Computed values

BaSrFe2O5 in Immm, orthorhombic by r2SCAN → formation energy per atom -2.3 eV atom⁻¹
Ni2TaSe3 in P21/m by r2SCAN+rVV10 → formation energy per atom -0.6 eV atom⁻¹
Tl2Zr(BO3)2 in R-3m, rhombohedral by r2SCAN+rVV10 → formation energy per atom -2.5 eV atom⁻¹
BaTaN2 in P4/nmm by r2SCAN → formation energy per atom -1.2 eV atom⁻¹
Co3GeSi2 in P21, monoclinic by PBEsol → formation energy per atom -0.6 eV atom⁻¹
Ti3Te in Pm-3n, cubic, spin polarization neglected by r2SCAN → formation energy per atom -0.4 eV atom⁻¹
Rh3In2Pb in P6/mmm by r2SCAN → formation energy per atom -0.3 eV atom⁻¹
AgIrO2 in R-3m, rhombohedral by HSE06 → formation energy per atom -0.4 eV atom⁻¹
tungsten trifluoride (WF3) in R-3c, rhombohedral by HSE06 → formation energy per atom -2.1 eV atom⁻¹
Li4WO5 in P-1, triclinic by r2SCAN → formation energy per atom -2.4 eV atom⁻¹
Ar2K2PtS2 in Cmmm by r2SCAN → formation energy per atom -0.6 eV atom⁻¹
BiNbO4 in Cc by r2SCAN+U → formation energy per atom -2.4 eV atom⁻¹
K2Pb2TeSe2 in C2/c, monoclinic by r2SCAN+rVV10 → formation energy per atom -0.9 eV atom⁻¹
NaLaO2 in I41/amd by r2SCAN → formation energy per atom -2.9 eV atom⁻¹
Sr2Fe(CN)2 in Amm2, orthorhombic by r2SCAN → formation energy per atom -0.4 eV atom⁻¹
AgMnF3 in Pnma, orthorhombic by r2SCAN+rVV10 → formation energy per atom -2.2 eV atom⁻¹